- Ag₆BiAsO₈ (R3): DFT-r2SCAN (remark: doubtful: the cell and its end members may not have kept one structure) energy of mixing from Ag3AsO4 and Ag3BiO4 in the R3c structure 47.90 meV/atom